Simulation summary

[HSE06 ΔSCF on r²SCAN+rVV10 geometries] (-111)-oriented monoclinic HfO2 after surface hydroxylation (2.3 × 10¹⁴ terminal and 2.3 × 10¹⁴ bridging OH groups/cm²), surface O atom (bonded to H and Hf, and to Si of the adsorbate; 0.2 Å above the adsorbate-free surface's top heavy atom) beside intact adsorbed SiCl2, coverage 0.76 per nm² (remark: its lab check passed, but had no case like this; at best metastable, as a reacted form is lower): core-level O 1s binding energy (from the vacuum level of the adsorbate-free surface, calibrated to one measured line) = 537.52 eV, core-level O 1s binding-energy shift (relative to the substrate's own line) = 2.32 eV